DFT results

| compound | system | method | remark | ¹⁷O QCC (C_Q) [MHz] |
|---|---|---|---|---|
| a-InGaZnO4 model prepared by cooling at 270 K/ps | O atom (bonded to 1 Ga and 2 Zn; 2.58 Å from the defect) at interstitial H (charge -1; as H on metal; nearest metals Zn at 1.7 Å, In at 2.0 Å, Zn at 2.1 Å, Ga at 2.7 Å and Ga at 3.4 Å) | HSE06 on r2SCAN geometries | such values missed their lab check; a learned potential made the glass; usually not the lowest form at this charge | 4.92 |